Ba3SnS4 (#25), P = 8 GPa by DFT (r2SCAN) => low-frequency dielectric constant 15
Hf2GaBi3 (P-4m2), at 3 GPa by DFT (r2SCAN) => D(E) averaged from about 0.2 eV below to about 0.2 eV above EF 0.406 states/eV per atom
ZrV3B8 (P6/mmm) by DFT (PBEsol) => incompressibility 284 GPa
Ag2In2SeS3 (#5), +1% isotropic strain within the (001) plane by TASK => calculated lowest direct band-gap energy E_dir 1.472 eV
CaScP (#129) by OFR2 => calculated band gap 0.0 eV
Mg2Zn3S3Se2 (#160) by r2SCAN+D3(BJ) (remark: doubtful: it includes the strain energy of another functional's geometry) => formation energy from the elements -1.2 eV atom⁻¹
SnTe3 (#123) by DFT (PBEsol) => average volume per atom 31 Å³ per atom
Zr2SSeTe2 (P3m1), at 1.5 GPa by DFT-LDA => calculated band gap 0.0 eV
TiFeCoSi (#216), same cell size and shape as CrFeCoSi by PBEsol+DMFT => largest long-lived d-shell local moment in the paramagnetic state 0.406 μB, instantaneous d-shell moment (maximum over sites) 1.638 μB, quasiparticle mass enhancement factor m*/mb 1.616
In3AlAs3Sb (Pm) by DFT (PBEsol) => Hill-averaged shear modulus GH 26.28 GPa, Young's modulus E in the Hill approximation 67.92 GPa, Poisson's ratio (Voigt–Reuss–Hill average) 0.292, empirical-model Hv 3.968 GPa, aggregate compressional wave velocity VP 4.125 km/s, polycrystalline shear wave velocity 2.234 km/s
WVN (#12) by r2SCAN+SOC => D(E) averaged from about 0.2 eV below to about 0.2 eV above EF 0.557 states/eV per atom
Ca2Mn3AgGe4 (#21) by hybrid DFT (HSE06) => average volume per atom 20 Å³ per atom
Tl2ZnSiTe4 (#121) by DFT (r2SCAN) => conduction-band effective mass 0.46 m_0
ScAgGa (#44) by HSE03 => D(E) averaged from about 0.4 eV below to about 0.4 eV above EF 0.411 states/eV per atom
Na2SrO2 (#164) by RPA@r2SCAN (remark: doubtful: it includes the strain energy of another functional's geometry) => formation energy from the elements -2.1 eV atom⁻¹
Ir5LiAl4 (P4/mmm), on the lattice of Ir5ZnAl4 by hybrid DFT (HSE06) => D(E) averaged from about 0.2 eV below to about 0.2 eV above EF 0.152 states/eV per atom
ScFe2In (#225) by DFT (r2SCAN) (remark: doubtful) => aggregate compressional wave velocity VP 4.253 km/s, polycrystalline shear wave velocity 1.685 km/s, elastic Debye temperature θD 223.6 K
TiPtPd2 (#63) by DFT (r2SCAN) => average volume per atom 15 Å³ per atom
Zn4S3Se (#115), P = 16 GPa by AM05 => calculated band gap 2.5 eV
HfCo3B (#221) by N12-SX => average volume per atom 11 Å³ per atom
Hf2ZrTi3Nb3Ga3 (#35) by rVV10 (remark: doubtful: it includes the strain energy of another functional's geometry) => formation energy from the elements -0.2 eV atom⁻¹
Cu2HgSiSeTe3 (Cm) by DFT (r2SCAN) => lowest zone-centre optic mode frequency (negative when imaginary) 31.45 cm^-1
NaFeO6Br (#149) by DFT (r2SCAN) => average volume per atom 12 Å³ per atom
ZnIn2SnP4 (#121) by r2SCAN+rVV10 => formation energy from the elements -0.3 eV atom⁻¹